Relaxed structures from a DFT study of Al on Si's site at the C core of the 90° Shockley partial in SiC (F-43m)

They can include metastable forms and reference structures, such as a clean host or a free molecule. Learned potentials proposed many of the starting structures, and made any amorphous part.

Carriers that the clean core traps (288 C and 288 Si atoms, charge -2), relaxed in r2SCAN:
576
Lattice="15.0888 -15.1411 0.0158 16.9147 15.1411 -0.0209 0 0 12.3218" pbc="T T T"
Si 17.457 -12.283 0.011
C 12.052 -10.416 0.01
Si 13.833 -9.776 0.009
C 8.442 -7.881 0.017
C 13.82 -7.885 0.006
Si 15.604 -7.251 0.006
C 15.641 -5.366 0.005
C 20.923 -5.379 0.006
Si 22.695 -4.784 0.022
Si 6.603 -4.695 0.011
Si 17.426 -4.73 0.003
C 22.75 -2.899 0.024
C 27.845 -2.918 0.007
C 6.527 -2.802 0.006
C 17.535 -2.844 0.001
Si 2.876 -2.196 0.011
Si 14.034 -2.2 0.002
C 2.615 -0.308 0.032
C 14.298 -0.316 0.003
Si 0.81 0.322 0.004
Si 6.053 0.361 0.016
C 16.283 2.213 -0.002
C 27.265 2.157 0.005
Si 18.083 2.842 -0.006
Si 29.04 2.831 -0.006
Si 12.831 2.894 0
C 18.158 4.737 0
C 23.549 4.684 0.028
C 12.87 4.762 0.005
Si 25.349 5.334 0.005
Si 14.634 5.374 0.002
Si 19.952 5.355 0.004
C 9.339 7.241 -0.003
C 14.638 7.254 0.006
C 19.969 7.256 0.002
Si 11.105 7.849 0.019
Si 16.403 7.886 0
Si 21.758 7.889 0.007
C 11.081 9.713 0.047
C 16.364 9.775 -0.004
C 21.732 9.792 -0.004
Si 12.827 10.353 0.005
Si 18.129 10.408 -0.007
C 18.031 12.299 -0.015
Si 14.469 12.907 -0.018
Si 10.92 0.492 0.138
Si 23.538 2.758 0.065
Si 24.518 -2.323 0.171
C 25.055 -0.499 0.606
Si 8.821 0.5 1.165
C 26.591 -0.495 1.316
C 9.41 -2.735 1.449
C 13.05 -12.936 1.546
Si 14.812 -12.294 1.55
C 14.736 -10.407 1.548
C 20.03 -10.366 1.53
Si 16.503 -9.768 1.547
C 11.128 -7.888 1.547
C 16.488 -7.885 1.545
C 21.774 -7.882 1.537
Si 12.927 -7.252 1.549
Si 23.544 -7.293 1.55
Si 18.257 -7.246 1.543
C 12.964 -5.355 1.547
C 18.288 -5.368 1.543
C 7.55 -5.298 1.547
Si 9.369 -4.662 1.51
Si 14.769 -4.728 1.545
Si 20.06 -4.749 1.546
C 20.146 -2.867 1.539
C 14.878 -2.839 1.547
Si 11.341 -2.153 1.525
Si 16.693 -2.202 1.54
C 22.171 -0.38 1.49
C 16.939 -0.317 1.526
Si 18.759 0.313 1.497
Si 30.172 0.312 1.511
C 3.26 2.229 1.533
C 13.653 2.219 1.541
C 18.964 2.203 1.528
C 8.451 2.316 1.465
Si 15.432 2.847 1.54
Si 20.793 2.806 1.533
Si 4.983 2.905 1.516
Si 10.205 2.943 1.525
C 15.5 4.737 1.542
C 20.849 4.713 1.543
C 26.243 4.666 1.539
C 10.222 4.794 1.538
Si 6.697 5.403 1.507
Si 11.993 5.377 1.544
Si 17.279 5.367 1.541
C 17.293 7.261 1.541
C 22.668 7.254 1.549
Si 13.75 7.87 1.547
Si 19.074 7.891 1.54
C 13.714 9.748 1.548
C 19.042 9.789 1.536
Si 15.463 10.393 1.536
Si 20.823 10.431 1.535
C 15.37 12.28 1.524
Si 17.109 12.93 1.523
C 16.887 14.821 1.518
Si 11.128 -9.802 1.551
Si 7.544 -7.231 1.558
C 23.54 -5.445 1.559
Si 25.289 -4.839 1.625
C 3.825 -2.812 1.555
Si 21.918 -2.269 1.553
Si 26.963 -2.331 1.554
Si 5.613 -2.145 1.568
C 5.337 -0.256 1.613
C 11.762 -0.299 1.59
Si 3.482 0.344 1.563
Si 13.509 0.326 1.56
Si 26.264 2.73 1.552
Si 22.654 5.331 1.568
C 11.99 7.242 1.556
C 25.261 -2.995 1.715
C 24.381 2.109 1.656
Si 23.915 0.234 1.868
C 9.097 -0.278 2.893
Si 8.605 -2.107 3.022
C 29.278 -0.337 3.011
Si 21.335 0.272 3.019
Si 27.399 0.265 2.963
Si 7.581 2.946 3.014
C 7.58 4.801 3.042
C 15.714 -12.926 3.089
Si 17.464 -12.284 3.092
C 12.048 -10.423 3.089
C 17.394 -10.402 3.087
Si 13.831 -9.78 3.087
Si 19.148 -9.758 3.081
C 8.441 -7.884 3.096
C 13.82 -7.889 3.086
C 19.129 -7.887 3.082
Si 15.603 -7.253 3.085
Si 20.891 -7.271 3.08
Si 10.236 -7.229 3.084
C 15.642 -5.367 3.084
C 20.9 -5.415 3.085
C 10.257 -5.305 3.071
Si 22.664 -4.843 3.092
Si 12.08 -4.705 3.086
Si 17.426 -4.73 3.083
Si 6.655 -4.638 3.094
C 22.673 -3.018 3.089
C 27.847 -2.904 3.102
C 12.165 -2.808 3.096
C 17.533 -2.848 3.08
C 6.645 -2.67 3.092
Si 2.868 -2.198 3.088
Si 14.027 -2.192 3.09
Si 19.319 -2.22 3.077
C 2.623 -0.306 3.087
C 14.303 -0.312 3.111
C 19.546 -0.333 3.056
Si 0.822 0.324 3.07
Si 10.875 0.346 3.091
Si 16.108 0.32 3.085
C 11.019 2.238 3.06
C 16.29 2.212 3.078
C 21.659 2.16 3.096
C 27.241 2.163 3.065
C 5.823 2.351 3.068
Si 18.089 2.841 3.073
Si 29.029 2.82 3.06
Si 12.797 2.851 3.076
C 12.851 4.735 3.083
C 18.163 4.737 3.078
C 23.547 4.684 3.128
Si 25.349 5.33 3.086
Si 9.345 5.397 3.073
Si 14.624 5.36 3.082
Si 19.959 5.358 3.082
C 14.631 7.244 3.085
C 9.338 7.252 3.082
C 19.978 7.267 3.08
Si 11.108 7.845 3.102
Si 16.399 7.881 3.08
Si 21.772 7.904 3.085
C 11.09 9.699 3.129
C 16.361 9.771 3.077
C 21.763 9.83 3.075
Si 12.826 10.356 3.094
Si 18.126 10.406 3.074
C 18.026 12.296 3.064
Si 14.464 12.916 3.056
Si 6.017 0.5 3.215
Si 23.528 2.76 3.185
Si 24.352 -2.347 3.268
C 23.846 -0.514 3.73
Si 8.111 0.508 4.249
C 22.305 -0.5 4.404
C 26.733 -0.382 4.548
C 8.44 2.32 4.549
C 13.036 -12.939 4.622
Si 14.806 -12.299 4.628
C 14.732 -10.41 4.629
C 20.029 -10.363 4.63
Si 11.146 -9.779 4.63
Si 16.501 -9.771 4.627
C 11.137 -7.875 4.623
C 16.485 -7.888 4.626
C 21.776 -7.88 4.621
Si 18.254 -7.25 4.623
Si 23.545 -7.283 4.637
Si 7.544 -7.231 4.638
Si 12.932 -7.247 4.624
C 12.969 -5.355 4.622
C 18.283 -5.375 4.624
C 23.542 -5.428 4.645
C 7.55 -5.301 4.633
Si 20.054 -4.762 4.622
Si 9.366 -4.665 4.622
Si 14.772 -4.728 4.625
C 20.132 -2.89 4.62
C 3.808 -2.83 4.623
C 14.885 -2.844 4.624
C 9.403 -2.737 4.62
Si 21.9 -2.325 4.611
Si 26.957 -2.273 4.632
Si 16.695 -2.203 4.62
Si 5.578 -2.146 4.628
C 16.942 -0.318 4.621
Si 3.42 0.335 4.646
Si 13.445 0.337 4.645
Si 18.74 0.317 4.604
Si 30.151 0.309 4.57
C 3.253 2.229 4.622
C 13.642 2.221 4.62
C 18.952 2.208 4.617
Si 15.43 2.844 4.617
Si 20.774 2.822 4.621
Si 26.334 2.808 4.637
Si 4.979 2.91 4.62
Si 10.199 2.898 4.598
C 15.498 4.735 4.621
C 20.842 4.723 4.627
C 26.277 4.711 4.622
C 10.217 4.766 4.609
Si 22.646 5.342 4.648
Si 6.698 5.401 4.593
Si 11.988 5.367 4.626
Si 17.279 5.364 4.619
C 11.988 7.234 4.638
C 17.292 7.257 4.62
C 22.665 7.261 4.63
Si 13.75 7.864 4.627
Si 19.072 7.886 4.62
C 13.716 9.741 4.627
C 19.038 9.782 4.613
Si 15.463 10.395 4.615
Si 20.817 10.421 4.614
C 15.369 12.286 4.602
Si 17.11 12.931 4.602
C 16.888 14.824 4.584
Si 25.298 -4.827 4.684
C 25.276 -2.975 4.74
Si 11.3 -2.155 4.652
C 5.164 -0.282 4.681
C 11.58 -0.27 4.694
C 24.554 2.142 4.742
Si 24.985 0.26 4.954
C 7.826 -0.283 5.961
Si 21.508 0.262 6.049
Si 8.326 -2.138 6.094
C 19.636 -0.336 6.102
C 29.36 -0.34 6.126
Si 27.564 0.264 6.081
C 21.69 2.161 6.138
C 5.874 2.257 6.144
Si 7.591 2.933 6.102
C 7.579 4.789 6.128
Si 9.346 5.385 6.148
C 18.031 12.299 6.146
Si 14.469 12.907 6.143
C 15.707 -12.927 6.17
Si 17.457 -12.283 6.172
C 12.052 -10.416 6.171
C 17.393 -10.397 6.168
Si 13.833 -9.776 6.17
Si 19.146 -9.74 6.162
C 8.442 -7.882 6.178
C 13.82 -7.885 6.167
C 19.134 -7.869 6.163
Si 15.604 -7.251 6.167
Si 20.902 -7.251 6.162
Si 10.239 -7.24 6.164
C 15.641 -5.366 6.166
C 20.923 -5.379 6.167
C 10.271 -5.33 6.151
Si 22.695 -4.784 6.183
Si 6.603 -4.696 6.172
Si 12.091 -4.714 6.163
Si 17.426 -4.73 6.164
C 22.75 -2.899 6.185
C 27.845 -2.918 6.168
C 6.527 -2.802 6.167
C 12.196 -2.826 6.161
C 17.535 -2.844 6.162
Si 2.876 -2.196 6.172
Si 14.034 -2.2 6.163
Si 19.33 -2.217 6.152
C 2.615 -0.308 6.193
C 14.298 -0.316 6.164
Si 0.81 0.322 6.165
Si 16.097 0.323 6.152
Si 6.053 0.361 6.177
C 16.283 2.213 6.159
C 27.265 2.157 6.166
C 11.075 2.341 6.153
Si 18.083 2.842 6.155
Si 23.538 2.758 6.225
Si 29.04 2.831 6.154
Si 12.831 2.894 6.161
C 18.158 4.737 6.161
C 23.549 4.684 6.189
C 12.87 4.762 6.166
Si 25.349 5.333 6.166
Si 14.634 5.373 6.163
Si 19.952 5.355 6.165
C 9.339 7.241 6.158
C 14.638 7.254 6.166
C 19.969 7.256 6.163
Si 11.105 7.849 6.18
Si 16.403 7.886 6.16
Si 21.758 7.889 6.168
C 11.081 9.713 6.208
C 16.364 9.775 6.156
C 21.732 9.792 6.157
Si 12.827 10.353 6.166
Si 18.129 10.408 6.153
Si 24.518 -2.323 6.332
Si 10.92 0.492 6.299
C 25.056 -0.499 6.767
Si 8.821 0.5 7.326
C 26.591 -0.495 7.477
C 9.41 -2.735 7.61
C 8.451 2.316 7.626
C 13.05 -12.936 7.707
Si 14.812 -12.294 7.711
C 14.736 -10.407 7.709
C 20.03 -10.366 7.691
Si 11.128 -9.802 7.712
Si 16.503 -9.768 7.708
C 11.128 -7.888 7.708
C 16.488 -7.885 7.706
C 21.774 -7.881 7.698
Si 12.927 -7.252 7.709
Si 23.544 -7.293 7.711
Si 7.544 -7.231 7.719
Si 18.257 -7.246 7.704
C 12.964 -5.355 7.708
C 18.288 -5.368 7.704
C 23.54 -5.445 7.72
C 7.55 -5.298 7.708
Si 9.369 -4.662 7.671
Si 14.769 -4.728 7.706
Si 20.06 -4.749 7.706
C 20.146 -2.867 7.7
C 3.825 -2.812 7.716
C 14.878 -2.839 7.708
Si 21.918 -2.269 7.714
Si 26.963 -2.331 7.715
Si 11.341 -2.153 7.686
Si 16.693 -2.202 7.701
Si 5.613 -2.145 7.729
C 22.171 -0.38 7.651
C 16.939 -0.317 7.687
Si 3.482 0.344 7.724
Si 13.509 0.326 7.721
Si 18.759 0.313 7.658
Si 30.172 0.312 7.672
C 3.26 2.229 7.694
C 13.653 2.219 7.702
C 18.964 2.203 7.689
Si 26.264 2.729 7.713
Si 15.432 2.847 7.701
Si 20.793 2.807 7.694
Si 4.983 2.905 7.677
Si 10.205 2.943 7.686
C 15.5 4.737 7.703
C 20.849 4.713 7.704
C 26.243 4.666 7.7
C 10.222 4.794 7.699
Si 22.654 5.331 7.729
Si 6.697 5.403 7.668
Si 11.993 5.377 7.705
Si 17.279 5.367 7.702
C 11.99 7.242 7.717
C 17.293 7.261 7.702
C 22.668 7.254 7.71
Si 13.75 7.87 7.708
Si 19.074 7.891 7.701
C 13.714 9.748 7.709
C 19.042 9.789 7.697
Si 15.463 10.393 7.697
Si 20.823 10.431 7.696
C 15.37 12.28 7.685
Si 17.109 12.93 7.684
C 16.887 14.821 7.679
Si 25.289 -4.839 7.786
C 5.337 -0.256 7.773
C 11.762 -0.299 7.751
C 24.382 2.109 7.817
C 25.261 -2.995 7.876
Si 23.915 0.234 8.029
C 9.097 -0.278 9.054
Si 27.399 0.265 9.124
C 15.714 -12.926 9.25
C 12.048 -10.423 9.249
C 17.394 -10.402 9.248
Si 13.831 -9.78 9.248
Si 19.148 -9.758 9.242
C 13.82 -7.889 9.247
C 19.129 -7.887 9.243
Si 15.603 -7.253 9.246
Si 20.892 -7.271 9.241
Si 10.236 -7.229 9.245
C 15.642 -5.367 9.245
C 20.9 -5.415 9.246
C 10.257 -5.305 9.232
Si 12.08 -4.705 9.247
Si 17.426 -4.73 9.244
C 17.533 -2.848 9.241
Si 2.868 -2.198 9.249
Si 19.319 -2.22 9.238
Si 8.605 -2.107 9.182
C 2.623 -0.306 9.248
C 19.546 -0.333 9.217
C 29.278 -0.337 9.172
Si 0.822 0.324 9.231
Si 16.108 0.32 9.246
Si 21.335 0.272 9.18
C 11.019 2.238 9.221
C 16.29 2.212 9.239
C 27.241 2.163 9.225
C 5.823 2.351 9.229
Si 18.089 2.841 9.234
Si 29.029 2.82 9.221
Si 7.581 2.946 9.175
Si 12.797 2.851 9.237
C 12.851 4.735 9.244
C 18.163 4.737 9.239
C 7.58 4.801 9.203
Si 25.349 5.33 9.247
Si 9.345 5.397 9.234
Si 14.624 5.36 9.243
Si 19.959 5.358 9.243
C 14.631 7.245 9.246
C 9.338 7.252 9.243
C 19.978 7.267 9.241
Si 16.399 7.881 9.241
Si 21.772 7.904 9.246
C 16.361 9.771 9.237
C 21.763 9.83 9.236
Si 18.126 10.406 9.235
C 18.026 12.296 9.225
Si 14.464 12.916 9.217
Si 17.464 -12.284 9.253
C 8.441 -7.884 9.257
Si 22.664 -4.843 9.253
Si 6.655 -4.638 9.255
C 22.673 -3.018 9.25
C 27.847 -2.904 9.263
C 12.165 -2.808 9.257
C 6.645 -2.67 9.253
Si 14.027 -2.192 9.251
C 14.303 -0.312 9.272
Si 10.875 0.346 9.252
C 21.659 2.16 9.257
Si 23.528 2.76 9.346
C 23.547 4.684 9.289
Si 11.108 7.845 9.263
C 11.09 9.699 9.29
Si 12.826 10.356 9.255
Si 24.352 -2.347 9.429
Si 6.017 0.5 9.376
C 23.846 -0.514 9.891
Si 8.111 0.508 10.41
C 22.305 -0.5 10.565
C 26.734 -0.382 10.709
Si 30.151 0.309 10.731
C 8.44 2.32 10.71
C 16.888 14.824 10.745
C 13.036 -12.939 10.783
Si 14.806 -12.299 10.789
C 14.732 -10.41 10.79
C 20.029 -10.363 10.791
Si 11.146 -9.779 10.791
Si 16.501 -9.771 10.788
C 11.137 -7.875 10.784
C 16.485 -7.888 10.787
C 21.776 -7.88 10.782
Si 18.254 -7.25 10.784
Si 23.545 -7.283 10.798
Si 7.544 -7.231 10.798
Si 12.932 -7.247 10.785
C 12.969 -5.355 10.783
C 18.283 -5.375 10.785
C 23.542 -5.428 10.806
C 7.55 -5.301 10.794
Si 20.054 -4.762 10.783
Si 25.298 -4.827 10.845
Si 9.366 -4.665 10.783
Si 14.772 -4.728 10.786
C 20.132 -2.89 10.781
C 3.808 -2.83 10.784
C 14.885 -2.844 10.785
C 9.403 -2.737 10.78
Si 21.9 -2.325 10.772
Si 26.957 -2.273 10.793
Si 11.3 -2.155 10.813
Si 16.695 -2.203 10.781
Si 5.578 -2.146 10.789
C 5.164 -0.282 10.842
C 16.942 -0.318 10.782
Si 3.42 0.335 10.807
Si 13.445 0.337 10.806
Si 18.74 0.317 10.765
C 3.253 2.229 10.783
C 13.642 2.221 10.781
C 18.952 2.208 10.778
Si 15.43 2.844 10.778
Si 20.774 2.822 10.782
Si 26.334 2.808 10.798
Si 4.979 2.91 10.781
Si 10.199 2.898 10.759
C 15.498 4.735 10.782
C 20.842 4.723 10.788
C 26.277 4.711 10.783
C 10.217 4.766 10.77
Si 22.646 5.342 10.809
Si 6.698 5.401 10.754
Si 11.988 5.367 10.787
Si 17.279 5.364 10.78
C 11.988 7.234 10.799
C 17.292 7.257 10.781
C 22.665 7.261 10.791
Si 13.75 7.864 10.787
Si 19.072 7.886 10.781
C 13.717 9.741 10.788
C 19.038 9.782 10.774
Si 15.463 10.395 10.776
Si 20.817 10.421 10.775
C 15.369 12.286 10.763
Si 17.11 12.931 10.763
C 25.276 -2.975 10.901
C 11.58 -0.27 10.855
C 24.554 2.142 10.902
Si 24.985 0.26 11.114
C 7.826 -0.283 12.122
Si 21.508 0.262 12.211
Si 27.564 0.264 12.242
C 15.707 -12.927 12.331
C 17.393 -10.397 12.329
Si 19.146 -9.74 12.323
C 19.134 -7.869 12.324
Si 20.902 -7.252 12.323
Si 10.239 -7.24 12.325
C 10.271 -5.33 12.312
Si 12.091 -4.714 12.324
C 12.196 -2.826 12.322
Si 19.33 -2.216 12.313
Si 8.326 -2.138 12.255
C 19.636 -0.336 12.263
C 29.36 -0.34 12.287
Si 16.097 0.323 12.313
C 21.69 2.161 12.299
C 5.874 2.257 12.305
C 11.075 2.341 12.314
Si 7.591 2.933 12.263
C 7.579 4.789 12.289
Si 9.346 5.385 12.309
